First-principles data

[r2SCAN] GeNi2Sr (space group P63/mmc): cell parameter a = 4.099 angstrom, cell parameter along the c axis = 10.46 angstrom
[r²SCAN+D3(BJ)] Cu2GeTe3 (space group Cmc21): density of electronic states g(E) within roughly 0.4 eV on either side of the Fermi level = 0.227 states/eV per atom
[PET-OMat-S (machine-learned potential)] Mg2PbS3 (space group P-3m1), (11-20) slab, 5.7-Å-thick slab: specific surface energy = 0.72 J/m^2
[PBEsol] Ir2SbY5 (space group I4/mcm), substitutional La impurity at the Y site (LaY) (3-fold site), x_La = 5%: density of electronic states g(E) within roughly 0.4 eV on either side of the Fermi level = 0.865 states/eV per atom
[GAM] O6Sn2V (space group C2/m): largest normal-mode wavenumber at the simulation cell's Brillouin-zone center = 711.3 cm⁻¹, largest local spin magnetic moment μ_spin = 1.139 μ_B, E_mix (ref. SnO2 and VO2, both C2/m) = 56.06 meV atom⁻¹
[r²SCAN+SOC] Mo2Ti (space group I4/mmm), (110) slab, 8.8-Å-thick slab: theoretical E_gap = 0.00 eV
[rVV10] AgBSe2 (space group P-1), 2D sheet, 2 monolayers: ionization energy = 5.56 eV
[DSH] N2Rb2Te (space group C2/c), substitutional O impurity at the N site (ON), 1/12 substitution: theoretical width of the largest electronic gap close to EF = 2.974 eV, theoretical E_LUMO − E_HOMO = 2.974 eV, total spin magnetic moment of the cell = 1 μ_B, largest local spin magnetic moment μ_spin = 0.401 μ_B